surface reaction Mo((CH₃)₃CN)_ads → Mo_ads + (CH₃)₃CN_ads on Mo(321) / optB88-vdW//rev-vdW-DF2 (remark: this method puts whole depositions too far uphill) / reaction energy E_rxn, non-interacting separate adsorbates: 0.09 eV
the reaction AlH* → Al* + H* on Cu(111) / rev-vdW-DF2 (remark: this method puts whole depositions too far uphill) / reaction energy E_rxn, non-interacting separate adsorbates: 0.23 eV
decomposition of surface-bound CHNC(CH₃)NC to surface-bound CNC(CH₃)NC and hydrogen adatom on Ru(0001) / r2SCAN+rVV10//rev-vdW-DF2 (remark: not checked against measurements) / reaction energy E_rxn, non-interacting separate adsorbates: -0.33 eV
amorphous SiO₂ surface bearing 4.1 OH groups per nm², reaction O-H* + Hf(MeCp)2Me(OMe) → O-Hf(MeCp)2Me* + MeOH (Hf(MeCp)2Me(OMe) = methoxo(methyl)bis(methylcyclopentadienyl)hafnium) at a full inhibitor layer of butylphosphonic acid (bound by BuPO3H2 + OH* → PC4H10O3* + H2O; 3.4 per nm²), lateral cell area: 1.45 nm² / HSE06-D3(BJ)//r2SCAN+rVV10 (remark: not checked against measurements; a spectator ligand has slipped on or left its metal; one patch of a glass that a learned potential made; the slab has a lower form) / E(adsorbed products) − E(separated reactants): 2.36 eV